Calculated properties

formula	system	method	remark	¹⁷O quadrupolar coupling constant C_Q [MHz]	EFG asymmetry parameter η
amorphous InGaZnO₄ with a low mass density of 4.75 g cm⁻³	O atom (of a hydroxyl; neighbours Ga at 1.81 Å (which has 4 O), Zn at 1.96 Å (4 O); H at 1.034 Å; 1.03 Å from the defect) at interstitial H (charge +1; as a hydroxyl; nearest metals Ga at 2.2 Å, Zn at 2.3 Å, Zn at 2.4 Å, In at 3.1 Å and Ga at 3.1 Å)	HSE06 on r²SCAN geometries	such values missed their lab check; a learned potential made the glass; includes a lasting rearrangement of the glass	5.14	0.25